## freestanding (010)-oriented monoclinic Hf0.5Zr0.5O2 (P21/c) thin film with a thickness of 6 cation layers, alternate-plane Hf/Zr ordering, ε_biaxial = -3%, bare surfaces
HSE06 on r2SCAN+rVV10 geometries results
remark: this method missed its lab check; the k-mesh can miss a band edge
ionisation energy from the bulk band edge (face with the higher vacuum level): 9.15 eV
depth of the bulk valence band maximum below the lower of the two surface vacuum levels: 9.11 eV

## free-standing ZrO2 slab (parent phase: polar orthorhombic Pca21, orientation: (111), cation layers: 3), polar axis: c, surface substitution: one O by 2 F, substitutions per face: 4, cell area: 46 Å²
HSE06 on r2SCAN+rVV10 geometries results
remark: this method missed its lab check; it may have no barrier to the lower form; only metastable; the k-mesh can miss a band edge
ionisation energy from the bulk band edge (polarisation's positive face): 10.14 eV
ionization energy from the bulk VBM at the negative polar surface: 10.72 eV

## suspended 7-cation-layer-thick TiO2 membrane cut parallel to the (100) plane of anatase (I41/amd), zero adsorbate coverage
r2SCAN+rVV10 results
remark: the same calculation in HSE06 missed its lab check; the k-mesh can miss a band edge
ionisation potential from the bulk valence band maximum averaged over the two faces: 7.38 eV

## substrate-free film of 6 cation layers cut parallel to (0001) from a wurtzite-type GaN crystal (P63mc), 2×2 cell (35 Å²), adsorbed ion pairs at 3 per cell, Cl⁻ on the positive face, H⁺ on the negative face
r2SCAN+rVV10 results
remark: the same calculation in HSE06 missed its lab check; sensitive to the arrangement of H; the k-mesh can miss a band edge
ionisation energy from the bulk band edge (polarisation's positive face): 7.97 eV
ionization energy from the bulk VBM at the negative polar surface: 4.27 eV

## free-standing HfO2 slab (parent phase: polar orthorhombic Pca21, orientation: (001), cation layers: 5), polar axis [001], no adsorbates, faces labeled by the initial (as-cut) polarization direction
one-shot HSE06 on r2SCAN+rVV10 orbitals and geometries results
remark: not checked against measurements; the film left that phase as it relaxed, and what it became depends on the search; the k-mesh can miss a band edge
ionization potential (IP) on the positive-polarization side: 8.23 eV
IE of the P⁻ face: 8.25 eV
electron affinity of the positive polar surface: 2.82 eV
electron affinity (EA) on the face with negative polarisation charge: 2.85 eV
theoretical electronic band gap (counting any surface states): 5.41 eV

## free-standing ZrO2 slab (parent phase: polar orthorhombic Pca21, orientation: (100), cation layers: 6), polarization axis c, 1×2 in-plane supercell, no surface passivation, 2 Zr replaced by Al plus 1 O vacancy per 51 Å², substitution one cation layer below the outermost
one-shot HSE06 on r2SCAN+rVV10 orbitals and geometries results
remark: not checked against measurements; the doped film is only metastable; the k-mesh can miss a band edge
ionization potential (IP) at the face nearest the dopants: 8.19 eV
ionization energy at the surface far from the dopants: 8.29 eV
electron affinity of the surface near the dopants: 3.03 eV
depth of the conduction band minimum below the vacuum level of the far face: 3.13 eV
theoretical electronic band gap (counting any surface states): 5.16 eV

## free-standing GeO2(001) thin film (rutile, P42/mnm, 10 cation layers), zero adsorbate coverage
r2SCAN+rVV10 results
remark: the same calculation in HSE06 missed its lab check; the k-mesh can miss a band edge
ionisation potential from the bulk valence band maximum averaged over the two faces: 7.12 eV

## substrate-free film of 3 cation layers cut parallel to (10-10) from a wurtzite-type ZnO crystal (P63mc), zero adsorbate coverage
one-shot HSE06 on r2SCAN+rVV10 orbitals and geometries results
remark: not checked against measurements; the k-mesh can miss a band edge
mean IE of the two faces: 7.00 eV
electron affinity referenced to the mean vacuum level of the two surfaces: 4.32 eV
theoretical electronic band gap (counting any surface states): 2.69 eV

## free-standing (10-10)-cut membrane of corundum-structured Al2O3 (R-3c) comprising 6 cationic layers, clean slab, indexed to a 4.8 × 4.8 × 13.0 Å bulk cell
one-shot HSE06 on r2SCAN+rVV10 orbitals and geometries results
remark: not checked against measurements; the k-mesh can miss a band edge
mean IE of the two faces: 7.74 eV
electron affinity referenced to the mean vacuum level of the two surfaces: 2.75 eV
theoretical electronic band gap (counting any surface states): 5.00 eV